First-principles data

According to r2SCAN+rVV10, trigonal Gd<sub>2</sub>CF<sub>2</sub> [P-3m1] has a density of 7.93 g cm⁻³, a formation energy ΔE<sub>cp</sub> relative to the most competing phases of -74 meV per atom and a cohesive energy E<sub>c</sub> of 6.24 eV per atom.